DFT results

Compound, Space group, Method, Remark, E_form [eV atom⁻¹]
Fe-Mn compound Fe₄Mn, Fmmm, DFT (LDA), doubtful: it includes the strain energy of another functional's geometry, 0.0
In₈Se₅S₃, P3m1, RPBE+D3, doubtful: it includes the strain energy of another functional's geometry, -0.6
W2Ta2Ge3Si5, Pm, DFT-PBEsol, -, -0.3
CdPbO₂ (cadmium lead oxide), P4mm, rev-vdW-DF2, -, -1.0
In4Sb3As, P-43m, MACE-MPA-0 (machine-learned potential), -, -0.1
Pr₆Fe₁₆Ge₇ (praseodymium iron germanide), Fm3̄m, DFT-PBE, -, -0.2
SrTi₂HfO₆ (strontium titanium hafnium oxide), P4/mmm, MACE-MPA-0 (machine-learned potential), -, -2.9
HfZr₂TiSi₄ (hafnium zirconium titanium silicide), Pm, DFT-PBE, -, -0.9
GeSiO₄, Cmmm, DFT-PBE, doubtful: it includes the strain energy of another functional's geometry, -2.1
H₂SnMoO₆, R3̄, DFT-PBEsol, doubtful: it includes the strain energy of another functional's geometry, -1.4
Be-V compound Be₁₂V, I4/mmm, SevenNet-0 (machine-learned potential), -, -0.1
L12 Fe₃Ge, -, DFT-PBEsol, -, -0.1